First-principles data

r2SCAN+rVV10 gives LaFeSi (P4/nmm) a density of states within about 0.2 eV of the Fermi energy of 0.890 states/eV per atom.

PBE predicts that SnGe2SiO8 (Pm) has an effective mass of electrons of 0.24 m_0.

PBE gives Zr3RuW2Si3(010) (Amm2) (12.2 Å film) a ⟨dNN⟩ of 2.595 angstrom, an extent of the slab's atomic coordinates along the surface normal of 10.71 angstrom and a shortest interatomic contact of 2.451 angstrom.

MACE-MPA-0+D3(BJ) (machine-learned potential) predicts that scheelite-type ZrSiO4(001) (10.5 Å film) has an E_surf of 1.20 J/m^2.

WC gives anosovite-type Ta3N5(010) (10.2 Å film) a CBM depth below vacuum of 4.72 eV.

r2SCAN predicts that a two-dimensional crystal of Mo2Se3Te (remark: doubtful) has a VBM depth below vacuum of 5.16 eV.

PBEsol gives a neutral indium vacancy (V_In) in YSc2InN4 (I-4m2) (under -0.75% of biaxial strain in the (001) plane, 40-atom cell) (remark: doubtful: the moment doesn't fit the electron count, so bands are partly filled on this k-mesh) a net spin magnetic moment per cell of 1.491 Bohr magnetons and a maximum atom-resolved spin moment of 0.171 Bohr magnetons.

PBE gives BaHfS3(11-20) (P3m1) (4.4 Å film) a CBM depth below vacuum of 2.57 eV.